Calculated properties

According to r2SCAN+rVV10, ordered Zr<sub>1.5</sub>Ti<sub>1.5</sub>W<sub>2</sub>S<sub>10</sub> (P3, No. 143) has a volume of 20.6 Å³/atom.
According to r2SCAN, BaO<sub>6</sub>Sr<sub>2</sub> (C2/m, No. 12) has an energy of formation of -2.08 eV/atom.
At the r2SCAN with the RPA's correction level, IrMo (P4/mmm, No. 123) shows a mean energy of a set of vacancies with the RPA's correction of 3.41 eV.
At the HSE06 level, LaO<sub>3</sub>Y (Cm, No. 8) shows an energy of formation of -3.57 eV/atom.
At the r2SCAN+rVV10 level, AsK<sub>3</sub>Te<sub>3</sub> (P2<sub>1</sub>3, No. 198) shows a shear modulus of 7 GPa and a Young's modulus of 17 GPa.
At the r2SCAN level, F<sub>6</sub>NdPr (C2, No. 5) shows a density of 6.37 g/cm³ and an energy above competing phases of 1 meV/atom.
According to HSE06, Sc2CO (R-3m) has a computed least direct gap of 1.00 eV.
According to r2SCAN, the (213) surface plane of AuPd (I4<sub>1</sub>/amd, No. 141) has a work function of 5.26 eV.
According to r2SCAN, Ir<sub>3</sub>Pd<sub>13</sub>Sb<sub>16</sub> (P2/m, No. 10) has a density of 9.94 g/cm³, an energy above competing phases of 44 meV/atom, a cohesive energy of 4.00 eV/atom and a states at Fermi level of 0.48 per eV per atom.
According to r2SCAN, a neutral Fe vacancy defect in AlFeRuV (F-43m, No. 216) (μ_Fe at the Fe-rich limit) has a defect formation energy of 2.01 eV.
At the r2SCAN+rVV10 level, the (0001) surface of YInS2 (R-3m) (remark: may be polar) shows a surface energy of 0.72 J/m2.
At the HSE06 level, In<sub>2</sub>MgTe<sub>4</sub> (I-4, No. 82) shows a computed band gap of 2.02 eV.
According to r2SCAN, the (131) surface of Na3Cd2SbO6 (C2/m) has an ionization energy of 5.00 eV.
At the r2SCAN level, the (102) surface plane of As<sub>5</sub>C<sub>6</sub>Hf<sub>10</sub> (P2/m, No. 10) shows a surface energy of 1.45 J/m2.
At the r2SCAN+rVV10 level, Ca<sub>5</sub>Rb<sub>2</sub>Sr<sub>2</sub> (P4/nmm, No. 129) shows a computed band gap of 0.00 eV.
At the r2SCAN+rVV10 level, BiTe (Pm, No. 6) shows a shear modulus of 14 GPa and a Young's modulus of 37 GPa.